DFT results

At the r²SCAN+rVV10 level, a top Al atom (originally bonded to 6 F) carrying 1 CH3CN on 6-fold site of α-AlF3(01-12) (1.92 nm² supercell) (remark: a state may be metastable) shows an Al Bader charge of 2.65 e, a total Bader charge on the ligands of 0.05 e, an outward relaxation of the Al atom of -0.12 angstrom, a shortest Al-surface bond distance, d_min of 1.77 angstrom and a number of remaining Al–surface bonds of 5.